Simulation summary

We ran rev-vdW-DF2 on SiI2N(C(CH3)(NCH(CH3)2))(CH(CH3)2)* → iPr-amd* + SiI2* on the Ni/Si-terminated NiSi(111) surface (iPr-amd: N,N'-diisopropylacetamidinate) (remark: not checked against measurements; the surface itself rearranges; a bond is so stretched that an adsorbate may be little more than its pieces) and found that its reaction energy with each species adsorbed separately is -0.68 eV.
When the reaction O-H* + MoOF4 → O-MoF4(OH)* on OH-terminated amorphous Ta2O5 (4.7 OH nm⁻²) (supercell area of 1.27 nm²) is calculated with optB88-vdW//r2SCAN+rVV10 (remark: not checked against measurements; one patch of a glass that a learned potential made; other bonds change too; the slab has a lower form), the E(adsorbed products) − E(separated reactants), with the surface annealed is -1.55 eV.
We ran r2SCAN+rVV10//rev-vdW-DF2 on the reaction MoH(CO)* → MoH* + CO* on Mo(110) (remark: this method puts whole depositions too far uphill) and found that its reaction energy with each species adsorbed separately is 0.55 eV.
When *SiHI2 → *SiI2 + *H on the Co/Si-terminated CoSi2(110) facet is calculated with rev-vdW-DF2 (remark: not checked against measurements; an adsorbate has partly split), the reaction energy with each species adsorbed separately is -0.06 eV.
We ran optB88-vdW//rev-vdW-DF2 on the reaction Al(EtCp)(CH3)2* → Al(CH3)2* + (EtCp)* on Al-terminated RuAl(100) (remark: this method puts whole depositions too far uphill) and found that its reaction energy with each species adsorbed separately is 0.19 eV.
When the reaction NH3* → NH2* + H* on Ru(0001) precovered with 5.9 NH per nm² (1.02 nm² cell) is calculated with optB88-vdW//rev-vdW-DF2 (remark: not checked against measurements; the layer rearranges into a lower form than its reference), the reaction energy with each species adsorbed separately is -0.11 eV.
When the reaction HexSH → C6H13S* + H* (by S-H scission, opening one of the surface's Si-O bonds; HexSH = hexanethiol) on amorphous SiO2 with 4.1 OH per nm² (1.45 nm² cell) is calculated with rev-vdW-DF2//r2SCAN+rVV10 (remark: not checked against measurements; one patch of a glass that a learned potential made; the slab has a lower form), the reaction energy with the products still adsorbed, referenced to the separated reactants is -0.17 eV.
When the reaction Mo(CO)6 → Mo(CO)5* + CO* at a full inhibitor layer of methanethiol (bound by MeSH → CH3S* + ½ H2; 8.1 per nm²) on clean W(110) surface (supercell area of 1.48 nm²) is calculated with r2SCAN+rVV10 (remark: not checked against measurements; other bonds change too; the inhibitors move aside, over an unknown barrier), the reaction energy with the products still adsorbed, referenced to the separated reactants is 1.36 eV.
We ran r2SCAN+rVV10//rev-vdW-DF2 on the reaction SiCl2OH* → SiCl2* + OH* on Ru/Si-terminated CsCl-type RuSi(110) (remark: not checked against measurements) and found that its reaction energy with each species adsorbed separately is 0.93 eV.
We ran RPBE//rev-vdW-DF2 on the reaction AlFI* → AlI* + F* on Al/Rh-terminated RhAl(110) (remark: this method puts whole depositions too far uphill; a pose with a barely broken bond is lower) and found that its reaction energy with each species adsorbed separately is 0.59 eV.
We ran RPBE//r2SCAN+rVV10 on the ligand transfer F* + SiCl2(CH3)2 → Cl* + SiFCl(CH3)2, which hands Cl to a top Ga atom (originally bonded to 5 F) on GaF3(01-12) at its fivefold site (2.01 nm² cell) (remark: not checked against measurements; the ligand ends on another atom) and found that its overall reaction energy, separated reactants to separated products is -0.53 eV and its desorption energy of the volatile product is -0.61 eV.
We ran rev-vdW-DF2 on SiF2I2(a) → SiFI2(a) + F(a) on the Si-terminated (110) face of Mo3Si (remark: not checked against measurements) and found that its reaction energy with each species adsorbed separately is -0.38 eV.
When CH3CH2CH3* dissociation into CH3CH2CH2* + H* on ScSi(010) (Sc/Si termination, c < a < b setting) is calculated with RPBE//rev-vdW-DF2 (remark: not checked against measurements; the program warned about an electronic state), the reaction energy with each species adsorbed separately is 0.07 eV.
We ran optB88-vdW//r2SCAN+rVV10 on the reaction HfI4 → HfI3* + I* on clean Co(0001) surface (supercell area of 0.84 nm²) (remark: not checked against measurements) and found that its E(adsorbed products) − E(separated reactants), with the surface annealed is -3.75 eV.
When CH2NH2* dissociation to CH2* and NH2* on the silicon-terminated hexagonal MoSi2(10-11) surface is calculated with RPBE//rev-vdW-DF2 (remark: not checked against measurements; the surface itself rearranges), the reaction energy with each species adsorbed separately is -1.16 eV.
We ran r2SCAN+rVV10//rev-vdW-DF2 on the reaction acac* → CH3C(CH)O* + CH3CO* on Ir(111) (acac: acetylacetonate) (remark: not checked against measurements) and found that its reaction energy with each species adsorbed separately is -0.80 eV.
When the reaction Zr(NMe2)4 → C8H23N4Zr* + H* (by C-H scission; Zr(NMe2)4 = tetrakis(dimethylamido)zirconium) at a full inhibitor layer of butanethiol (bound by BuSH → C4H9S* + ½ H2; 6.1 per nm²), less one molecule per cell, on clean Cu(111) surface (supercell area of 1.48 nm²) is calculated with optB88-vdW//r2SCAN+rVV10 (remark: not checked against measurements; a product has no bond to the surface, and might desorb), the reaction energy with the products still adsorbed, referenced to the separated reactants is 0.45 eV.
When the etch step *TiF2 + HF(g) → *TiF2-F + H (on 1 F) (HF splitting its H-F bond) on fluorinated anatase TiO2(101), with 5.2 terminal F and 5.2 bridging F per nm² (in-plane cell area of 1.16 nm²) is calculated with RPBE//r2SCAN+rVV10 (remark: not checked against measurements; other bonds change too; the product isn't quite the equation's), the energy of the product state with respect to the non-interacting reactants is 0.08 eV.
When the reaction Ta(N(CH3)2)3* → Ta(N(CH3)2)2* + N(CH3)2* on N-terminated ε-TaN(10-11) is calculated with RPBE//rev-vdW-DF2 (remark: this method puts whole depositions too far uphill), the reaction energy with each species adsorbed separately is -0.69 eV.
We ran RPBE//rev-vdW-DF2 on the decomposition of surface-bound CF3C(O)2CC(CF3)O to surface-bound CF3C(O)CC(CF3)O and oxygen adatom on Rh(211) (remark: not checked against measurements) and found that its reaction energy with each species adsorbed separately is -0.67 eV.
When Co(TMEDA)Cl2* conversion to Co(TMEDA)Cl* by reaction with AlH2* (by-product AlH2Cl*) on the Al/Co-terminated CoAl(110) slab (tmeda: tetramethylethylenediamine) is calculated with optB88-vdW//rev-vdW-DF2 (remark: this method puts whole depositions too far uphill), the reaction energy with each species adsorbed separately is -1.41 eV.
We ran RPBE//r2SCAN+rVV10 on the reaction SnH4(g) → SnH3* + H* (dissociative adsorption) at neighbouring atoms of two dimers in one row (bare Si and bare Si) on bare silicon (001) wafer surface, 2×1 reconstructed (surface supercell of 2.36 nm²) (remark: not checked against measurements; a state with two lone dangling bonds may have a lower, spin-polarized form) and found that its overall reaction energy, from the separated reactants to the product is -1.63 eV.
When TiNI* dissociation into TiI* and N* on the N/Ti-terminated TiN(100) surface is calculated with r2SCAN+rVV10//rev-vdW-DF2 (remark: this method puts whole depositions too far uphill), the reaction energy with each species adsorbed separately is 3.14 eV.
When the reaction O-H* + HfI4 → O-HfI3* + HI on amorphous MoO3 with 4.1 OH per nm² (a model of molybdenum's native oxide) (1.46 nm² cell) is calculated with rev-vdW-DF2//r2SCAN+rVV10 (remark: not checked against measurements; a structure isn't fully relaxed; one patch of a glass that a learned potential made), the overall reaction energy, separated reactants to separated products is -0.66 eV and the E_des of the gaseous product is 0.43 eV.
We ran optB88-vdW//rev-vdW-DF2 on surface decomposition of SiH2* to SiH* + H* on the Si termination of TiSi2(111) in the C54 phase (remark: not checked against measurements) and found that its reaction energy with each species adsorbed separately is 0.00 eV.
We ran optB88-vdW//rev-vdW-DF2 on the reaction iPr-amd* → CH3CH(CH3)NC(CH3)NC(CH3)CH3* + H* on Al/Ni-terminated NiAl(110) (iPr-amd: N,N'-diisopropylacetamidinate) (remark: not checked against measurements) and found that its reaction energy with each species adsorbed separately is 0.64 eV.
We ran ωB97M-V//r2SCAN+rVV10 on the reaction O-H* + Hf(NMe2)4 → O-Hf(NMe2)3* + HNMe2 (Hf(NMe2)4 = tetrakis(dimethylamido)hafnium) at a full inhibitor layer of butanal (bound by butanal + H* → C4H9O*; 3.0 per nm²), less one molecule per cell, on hydroxylated m-ZrO2(-111) with 4.5 bridging OH/nm² (supercell area of 1.33 nm²) (remark: not checked against measurements; the separated products may be too high) and found that its overall reaction energy, separated reactants to separated products is -2.70 eV.
When TiCl4(ads) + AlH2(ads) → AlH2Cl(ads) + TiCl3(ads) on Al-terminated γ-TiAl(110) is calculated with rev-vdW-DF2 (remark: this method puts whole depositions too far uphill; a bond is so stretched that an adsorbate may be little more than its pieces), the reaction energy with each species adsorbed separately is 0.00 eV.
When the etch step *Au + *Cl → AuCl(g) (the Au is an adatom, and takes Cl from the terrace) on Au(111) + 0.9 Cl nm⁻² (terrace) (cell area 1.16 nm²) is calculated with rev-vdW-DF2//r2SCAN+rVV10 (remark: not checked against measurements), the reaction energy to the separated products is 2.04 eV, the reaction energy to the adsorbed products, before desorption is -0.21 eV and the desorption energy of the volatile product is 2.25 eV.
We ran r2SCAN+rVV10//rev-vdW-DF2 on the dissociation of SiI2N(C(CH3)(NCH3))(CH3)* into Me-amd* and SiI2* on Co/Si-terminated CoSi(100) (Me-amd: N,N'-dimethylacetamidinate) (remark: not checked against measurements; the slab's lower magnetic state isn't used) and found that its reaction energy with each species adsorbed separately is -0.84 eV.
When NH3* → NH2* + H* on the Mo/N-terminated β-Mo2N(001) surface is calculated with r2SCAN+rVV10//rev-vdW-DF2 (remark: not checked against measurements; the program warned about an electronic state), the reaction energy with each species adsorbed separately is -0.26 eV.
We ran PBE0-D3(BJ) on r2SCAN+rVV10 geometries on the reaction Si-O + HF → Si-F + H-O of one molecule with one Si-O bond in Al2SiO5 in the amorphous state (lowest identified by screening such bonds) (remark: the same calculation in r2SCAN+rVV10 missed its lab check on reaction energies; a learned potential made the glass; the search is unsure in glasses with a metal) and found that its reaction energy relative to the gas-phase molecule and the pristine glass (negative = exothermic) is -1.00 eV.